Computed values

| Crystal | Symmetry | Case | Theory | Remark | Result |
|---|---|---|---|---|---|
| BaCaTa2O6 | P4/mmm, No. 123 | - | rev-vdW-DF2 | - | density of states within about 0.4 eV of the Fermi energy 0.255 states/eV per atom |
| PdAuO2 | P63/mmc, No. 194 | neutral gold antisite on the palladium site (Au_Pd), 32-atom supercell | rVV10 | - | density of states within about 0.4 eV of the Fermi energy 0.583 states/eV per atom |
| TaPtTe5 | P21/m, No. 11 | neutral vacant tellurium site (Vac_Te) (2-fold site), 28-atom supercell | r²SCAN+D3(BJ) | - | density of states within about 0.4 eV of the Fermi energy 0.326 states/eV per atom |
| AuBi2Te | R-3m | neutral Te vacancy, 28-atom cell | DFT-r2SCAN | - | density of states within about 0.4 eV of the Fermi energy 0.384 states/eV per atom |
| Au8Ga2Sb | P-1, No. 2 | neutral vacant gold site (Vac_Au) (8-fold site), 33-atom supercell | DFT-HSE06 | - | density of states within about 0.4 eV of the Fermi energy 0.252 states/eV per atom |
| Au2Zn3Sn2 | P63/mmc | neutral Au-on-Zn antisite (11-fold site), 42-atom cell | vdW-DF-C09 | - | density of states within about 0.4 eV of the Fermi energy 0.318 states/eV per atom |
| Sn2Si2CGe3 | Cmm2, No. 35 | - | rMS-RPBEl | - | density of states within about 0.4 eV of the Fermi energy 0.043 states/eV per atom |
| ordered W0.125Mo0.875 | P4/mmm, No. 123 | - | rev-vdW-DF2 | - | density of states within about 0.4 eV of the Fermi energy 0.670 states/eV per atom |
| K2MgCoH6 | P-3, No. 147 | neutral lithium at an interstitial site (Li_i), 30-atom supercell | HSEsol | - | density of states within about 0.4 eV of the Fermi energy 0.195 states/eV per atom |
| La8RuIrPt2 | P2/m, No. 10 | substitutional gallium on the platinum site (Ga_Pt), 1 out of 8 | DFT-PBEsol | - | density of states within about 0.4 eV of the Fermi energy 1.042 states/eV per atom |
| BaPt2As | Fddd, No. 70 | - | DFT-r2SCAN | - | density of states within about 0.4 eV of the Fermi energy 0.346 states/eV per atom |
| ZrCu6Ga6 | C2/m | neutral Cu vacancy (site 1 of 2), 26-atom cell | DFT-PBEsol | - | density of states within about 0.4 eV of the Fermi energy 0.290 states/eV per atom |
| In4Ga3AlSe8 | P-42m, No. 111 | - | DFT-PBEsol | - | density of states within about 0.4 eV of the Fermi energy 0.122 states/eV per atom |
| Ca2ScRh7P3 | I-4m2 | - | r²SCAN+SOC | - | density of states within about 0.4 eV of the Fermi energy 0.570 states/eV per atom |
| Ca3Ni7Zn2 | C2/m, No. 12 | - | optPBE-vdW | - | density of states within about 0.4 eV of the Fermi energy 0.744 states/eV per atom |
| Hf3CP | Cmcm, No. 63 | substitutional sulfur on the carbon site (S_C), 1 out of 6 | HSE12s | - | density of states within about 0.4 eV of the Fermi energy 0.280 states/eV per atom |
| PdAuIn2 | P4/mmm, No. 123 | substitutional platinum on the palladium site (Pt_Pd), 1 out of 8 | DFT (LDA) | - | density of states within about 0.4 eV of the Fermi energy 0.282 states/eV per atom |
| Mg3La4Co2 | P2/m, No. 10 | neutral vacant lanthanum site (Vac_La) (15-fold site), 36-atom supercell | DFT (LDA) | - | density of states within about 0.4 eV of the Fermi energy 0.879 states/eV per atom |
| InGa2Sn | P4/nmm, No. 129 | neutral vacant tin site (Vac_Sn), 32-atom supercell | rMS-RPBEl | doubtful | density of states within about 0.4 eV of the Fermi energy 0.505 states/eV per atom |
| HfZrO | P3m1, No. 156 | neutral zirconium antisite on the hafnium site (Zr_Hf), 27-atom supercell | v2-sregTM | - | density of states within about 0.4 eV of the Fermi energy 0.298 states/eV per atom |
| ordered Zr0.5Ti0.5Se2 | P2/m, No. 10 | substitutional rhodium on the zirconium site (Rh_Zr), 1 out of 4 | DFT-r2SCAN | - | density of states within about 0.4 eV of the Fermi energy 0.246 states/eV per atom |
| TaMo3Se2S4Te2 | Cm, No. 8 | - | vdW-DF3-opt1 | - | density of states within about 0.4 eV of the Fermi energy 0.311 states/eV per atom |
| Mo2Ir3Rh3 | P-6m2, No. 187 | neutral vacant molybdenum site (Vac_Mo) (site 2 of 2), 24-atom supercell | DFT-HSE06 | - | density of states within about 0.4 eV of the Fermi energy 0.483 states/eV per atom |
| Ca2Sc3Se6 | C2/m, No. 12 | - | SG4 | - | density of states within about 0.4 eV of the Fermi energy 0.314 states/eV per atom |
| PtSeTe | P3m1, No. 156 | neutral platinum interstitial (Pt_i), 45-atom supercell | optB88-vdW | - | density of states within about 0.4 eV of the Fermi energy 0.383 states/eV per atom |
| CuSbSe | P213, No. 198 | substitutional manganese on the copper site (Mn_Cu), 25% Mn doping | BEEF-vdW | - | density of states within about 0.4 eV of the Fermi energy 0.451 states/eV per atom; spin polarization near EF -24.76 %; net spin magnetic moment per cell 2.144 μ_B; largest local spin magnetic moment μ_spin 2.315 μ_B |
| Hf2Zr2SO5 | P1, No. 1 | - | DFT-r2SCAN | - | density of states within about 0.4 eV of the Fermi energy 0.372 states/eV per atom |
| SrCaPdGa | C2, No. 5 | substitutional germanium on the gallium site (Ge_Ga), 1 out of 7 | DFT-r2SCAN | - | density of states within about 0.4 eV of the Fermi energy 0.582 states/eV per atom |
| Zr6Ga2P | P-62m, No. 189 | - | optB88-vdW | - | density of states within about 0.4 eV of the Fermi energy 0.938 states/eV per atom |
| CrSnO2 | P63/mmc, No. 194 | substitutional aluminum on the chromium site (Al_Cr), 1 out of 8 | DFT-PBEsol | - | density of states within about 0.4 eV of the Fermi energy 0.195 states/eV per atom; spin polarization near EF 40.73 %; net spin magnetic moment per cell 20.46 μ_B; largest local spin magnetic moment μ_spin 2.545 μ_B |
| La8PdSn2 | C2/m, No. 12 | - | DFT-PBEsol | - | density of states within about 0.4 eV of the Fermi energy 1.174 states/eV per atom; isotropic shear modulus μ (Hill approximation) 13.15 GPa; E_VRH 35.95 GPa; VRH Poisson's ratio 0.367; vL (polycrystal) 2.940 km s⁻¹; shear sound speed (polycrystalline) 1.348 km s⁻¹ |
| ScIr2Ga4 | R-3m, No. 166 | substitutional tin on the gallium site (Sn_Ga) (10-fold site), 1 out of 16 | mBEEF | - | density of states within about 0.4 eV of the Fermi energy 0.428 states/eV per atom |